DFT results

[DFT-HSE06] Na2AgAsS4 [Pmn21] (remark: doubtful: it includes the strain energy of another functional's geometry): energy of mixing from Ag3AsS4 and Na3AsS4 in the Pmn21 structure = 7.250 meV/atom